First-principles data

When trigonal Zr3Co2In3 (space group P31m) is calculated with r²SCAN+rVV10+SOC, the DOS within ~0.4 eV of E_F is 0.554 states/eV per atom. When the neutral O vacancy in rhombohedral K3WO3F3 (space group R3) (30-atom cell, μ_i = μ_i(pure element)) is calculated with GGA-PBEsol, the formation energy is 5.4 eV. When monoclinic TiMnS4 (space group C2/m) is calculated with BEEF-vdW, the magnetic moment per atom is 0.5 μ_B/atom. When a slab model of the (110) surface of ZrCu2In (ca. 9 Å thick, outermost copper exchanged for cobalt) is calculated with r²SCAN (remark: doubtful), the magnetic moment per atom is 0.3 μ_B/atom.